Computed values

## gaseous WH, name: tungsten monohydride
CCSD(T)//ωB97X-D3(BJ) results
remark: not checked against measurements; includes a large, rough spin-orbit shift
vertical ionization energy: 7.98 eV
adiabatic ionization energy: 7.98 eV
vertical electron affinity: 1.00 eV
adiabatic electron affinity: 1.02 eV
anion vertical detachment energy: 1.03 eV

## gaseous NF, name: nitrogen monofluoride
binary-encounter-Bethe (BEB) theory on Hartree-Fock orbitals with an ωB97M-V threshold results
remark: not checked against measurements
total electron-impact ionization cross section at 15 eV: 0.104 Å²
total electron-impact ionization cross section at 20 eV: 0.371 Å²
total electron-impact ionization cross section at 30 eV: 1.12 Å²
total electron-impact ionization cross section at 50 eV: 2.01 Å²
total electron-impact ionization cross section at 70 eV: 2.40 Å²
total electron-impact ionization cross section at 100 eV: 2.58 Å²